Simulation summary

Formula & Case & Functional & Remark & Result \\
\hline
clean Mo(110) surface & MoO2Cl2 adsorbed on a full inhibitor layer of hexanethiol (bound by HexSH → C6H13S* + ½ H2; 5.9 per nm²), less one molecule per cell,, cell footprint 1.54 nm² & optB88-vdW//r²SCAN+rVV10 & not checked against measurements; it binds more strongly between the inhibitors; the adsorbed precursor is ionized, so this holds only at about one per cell; the reference layer relaxed to a lower form & molecular adsorption energy (negative if bound) -0.89 eV \\
clean Ru(0001) surface & reaction HfCp2Me2 → C12H15Hf* + H* (by C-H scission; HfCp2Me2 = bis(cyclopentadienyl)dimethylhafnium) at a full inhibitor layer of (dimethylamino)trimethylsilane (bound by SiMe3(NMe2) → SiC5H14N* + ½ H2; 1.9 per nm²), cell footprint 1.57 nm² & rev-vdW-DF2//r²SCAN+rVV10 & not checked against measurements; the inhibitors move aside, over an unknown barrier & transition-state energy (relative to the separated reactants) 0.19 eV; activation barrier (from the adsorbed state) 0.72 eV; shift of the transition-state energy by the inhibitor (inhibited less uninhibited surface, each at its best site) 1.22 eV; reaction energy (from the separated reactants to the adsorbed products) -0.66 eV \\
Si0.5Ge0.5(100) with Si-OH and Ge-H on every dimer, zigzagging between the two sides of the row & reaction HfCl4 → HfCl3* + Cl* (opening one of the surface's Si-Si bonds), cell footprint 1.22 nm² & r²SCAN+rVV10 & one random arrangement of the alloy & Hf-Si distance at the transition state (a bond that the reaction forms) 2.70 Å; Cl-Si distance at the transition state (a bond that the reaction forms) 2.24 Å; Hf-Cl distance at the transition state (a bond that the reaction breaks) 3.00 Å; Si-Si distance at the transition state (a bond that the reaction breaks) 3.22 Å; lower bound on the transition state's imaginary frequency 67 cm-1 \\
aminated monoclinic HfO2(001) with 3.8 × 10¹⁴ cm⁻² bridging NH2 and 3.8 × 10¹⁴ cm⁻² bridging OH & reaction N-H* + MoCl5 → N-MoCl4* + HCl, cell footprint 1.06 nm² & r²SCAN+rVV10 & other bonds change too; the slab has a lower form & length of the new Mo-N bond in the product 1.70 Å \\